Compound	Symmetry	Case	Method	Remark	Result	expt.
Cu2CaO2	I41/amd	uniaxially strained by +0.8% along [110]	PBE+D3(BJ)+U	-	calculated direct gap Eg,dir 2.187 eV	-
AlIn2PSb2	C2/m	P = 2 GPa	DFT (PBE)	-	lattice parameter a 6.095 Å; length of lattice vector b 5.790 Å; lattice parameter c 17.18 Å; density 5.820 g cm⁻³; average nearest-neighbor distance 2.651 Å; shortest bond length from In to its first coordination sphere 2.727 Å	-
Hf2Zr3N5	R-3m	-1.2% uniaxial strain along [1-100]	PET-OMAD-S (machine-learned potential)	-	strain energy Es 1.600 meV per atom; uniaxial normal stress (compression negative) -3.674 GPa	-
GeO2 (germania)	C2221	ε_biax = -2% in the (001) plane	DFT (PBEsol)	-	average electron effective mass 0.47 mₑ	-
CoTi	P-6m2	-	DFT-LDA	-	cell volume per atom 12.6 A^3/atom	-
Zn2STe	P3m1	P3m1 order with 12% unlike pairs	DFT (PBE)	-	cell volume per atom 24.6 A^3/atom	-
CuAu-type In0.5Ga0.5P	-	-	WC	-	Hill shear modulus 38.88 GPa; aggregate Young's modulus Y (VRH) 98.82 GPa; elastic modulus C11 131.5 GPa; elastic modulus C12 28.86 GPa; elastic modulus C13 54.13 GPa	-
Al2TaTi	Pmmm	P = 6 GPa	WC	-	density of electronic states g(E) within roughly 0.2 eV on either side of the Fermi level 0.630 states/eV per atom; mean carrier speed at the Fermi energy 4.217 10⁵ m/s	-
Sc2YLaO6	Pm	-	SCAN	doubtful: it includes the strain energy of another functional's geometry	E_f -3.79 eV atom⁻¹	-
Nb3Ta2C2N3	Amm2	-	rev-vdW-DF2	-	density of electronic states g(E) within roughly 0.2 eV on either side of the Fermi level 0.494 states/eV per atom	-
ordered WSi1.5Ge0.5	Amm2	-	r2SCAN meta-GGA	-	maximum first-shell bond length around silicon 2.697 Å	-
Ba2YTaO6 (barium yttrium tantalate)	Fm-3m	uniaxially strained by +1% along [110]	DFT (PBE)	-	density 6.869 g cm⁻³; average nearest-neighbor distance 2.232 Å; shortest bond length from O to its first coordination sphere 2.008 Å; maximum first-shell bond length around oxygen 2.254 Å; mean ε_trans -0.271 %	-
TaMo3	R-3m	-	DFT (PBEsol)	-	density of electronic states g(E) within roughly 0.2 eV on either side of the Fermi level 0.455 states/eV per atom; mean carrier speed at the Fermi energy 7.539 10⁵ m/s	-
TiSnS4	-	sheet, +1.2% biaxial strain in its plane	WC	-	electron work function 6.39 eV	-
Al2ZnSrAs	P3m1	-	BLYP	-	density of electronic states g(E) within roughly 0.2 eV on either side of the Fermi level 0.275 states/eV per atom	-
LiInSe2 (lithium indium selenide)	Pna21	ε_biax = -3% in the (010) plane	DFT (PBEsol)	without LO-TO splitting	highest Γ-point phonon frequency 369 cm-1	-
InTa2C	P63/mmc	-	DFT (PBE)	-	density of electronic states g(E) within roughly 0.2 eV on either side of the Fermi level 0.425 states/eV per atom	-
ScGe2SbTe5	P3m1	[11-20] axis strained by +1%, remaining dimensions unchanged	DFT-LDA	-	calculated bandgap 0.40 eV	-
SrCeO3 (strontium cerate)	P3m1	(0001) in-plane biaxial strain of +2.4%, no out-of-plane cell relaxation	DFT (PBE)	-	εs 43.6	-
SnSi3C2Ge2	Cm	uniaxially strained by +1% along [001]	SevenNet-l3i5 (machine-learned potential)	doubtful: it relaxed to a cell whose proportions differ from the given one's by over 8%	cell volume per atom 17.0 A^3/atom	-
ordered NbS1.5Se0.5	P-3m1	-	DFT-LDA	doubtful	density of electronic states g(E) within roughly 0.4 eV on either side of the Fermi level 0.694 states/eV per atom	-
AlGaCr4C2	P-6m2	-	DFT (PBEsol)	-	density of electronic states g(E) within roughly 0.2 eV on either side of the Fermi level 0.792 states/eV per atom	-
cubic calcium titanate	Pm-3m	-	GW (G₀W₀@PBEsol)	-	calculated bandgap 3.52 eV	CaTiO3 (Pnma): band gap = 3.4 eV (n-type)
ZnMg5O6	C2/m	ε_biax = +1.2% in the (001) plane	rigid-ion Morse (force field)	-	strain energy Es 2.706 meV per atom; half-trace of the in-plane stress tensor (compression negative) 3.713 GPa	-